Computed values

At the r²SCAN level, CoRh5Ga4 (space group P4/mmm) shows an atomic volume of 13.4 Å^3/atom.
According to r2SCAN+rVV10, C11H10N2O3 (space group P2_1/m) has an atomic volume of 9.3 Å^3/atom.
At the r²SCAN level, WNiIr2 (space group Pmmm) shows an atomic volume of 13.7 Å^3/atom.
According to r2SCAN+U, CeScCl5 (space group P21/m) has an atomic volume of 24.7 Å^3/atom.